Simulation summary

[rev-vdW-DF2] WSe2 (P-6m2, no. 187): mean electron mass = 0.51 m_e
[SOGGA] Fe9Al2Ga (C2/m, no. 12), C2/m order (remark: doubtful: it includes the strain energy of another functional's geometry): energy of formation = -0.18 eV/atom
[HSE] Cs2HfCl4Br2 (C2/m, no. 12): mean electron mass = 2.02 m_e
[HSE] InS (Pnnm, no. 58), +1% uniaxial strain along [001]: longest distance from In to its first shell of neighbours = 2.804 Å, mean transverse strain = -0.273 %
[r²SCAN] AgCu3Al3 (I4mm, no. 107): volume = 13.7 Å³/atom
[GGA-PBEsol] Ni3Au2CuSn2 (Pm, no. 6): density of states within about 0.2 eV of the Fermi level = 0.558 states/eV per atom
[PBEsol+DMFT] RbCrSnSe4 (P1, no. 1): largest lasting moment of a d shell in the paramagnet = 3.245 μB, largest instantaneous moment of a d shell = 3.452 μB
[r²SCAN] K2CdSnCl6 (R3, no. 146), on the lattice of K2CdSnBr6: mean distance to the nearest neighbour = 2.775 Å, mean distance from the Cl site to its 4 nearest neighbours = 3.121 Å